Computed values

Calculations on CaY2AlO (P4/mmm) with HSE12s yield a theoretical band gap Eg of 0.00 eV.
With HSE12, we obtain for Mg3Nd (Fm-3m) a theoretical band gap Eg of 0.00 eV.